| crystal | symmetry | system | functional | remark | result |
|---|---|---|---|---|---|
| Mo(111) contact on ZnGeO3(0001) | - | - | r2SCAN+rVV10 with HSE06 band edges | this method failed a lab check: a barrier's change between two metals on one substrate | n-type Schottky barrier height 0.586 eV; p-type Schottky barrier height 3.88 eV |
| wurtzite-structured ZnO(10−10)–Pt(001) interface | - | - | r2SCAN+rVV10 | - | interfacial distance 1.96 angstrom |
| Ti5SnN2 | #65 | partner: MgO(001) | r2SCAN+rVV10 | - | interfacial adhesion work with MgO(001) computed using r2SCAN+rVV10 2.29 J/m²; wetting ratio with the (001) surface of MgO calculated using r2SCAN with rVV10 nonlocal correlation 0.67 |
| Fm-3m Al(111) on P63mc MgTe(11-20) | - | - | r2SCAN+rVV10 | - | shortest nearest-neighbor distance across the interface 2.81 angstrom; interfacial dipole -0.435 eV |